[r²SCAN (Psi4, basis: jun-cc-pV(Q+d)Z)] the insertion of SiHI into H3Si-Cl: binding energy of the complex = 22.70 kJ/mol, insertion barrier = -5.40 kJ/mol
[HSE06 (Psi4)] the insertion of CF2 into H3Si-NH2: binding energy of the complex = -14.07 kJ/mol, insertion barrier = 5.96 kJ/mol, reaction energy = -179.19 kJ/mol
[ωB97M-V (Psi4, def2-TZVPD)] SnHCl insertion step at the H3Sn–OH bond: binding energy of the complex = 90.08 kJ/mol, insertion barrier = -18.94 kJ/mol, reaction energy = -96.21 kJ/mol
[MP2 (Psi4)] formation of H3Ge–BCl–Cl by insertion of BCl into H3Ge–Cl: binding energy of the complex = 8.96 kJ/mol, insertion barrier = 33.59 kJ/mol, reaction energy = -287.60 kJ/mol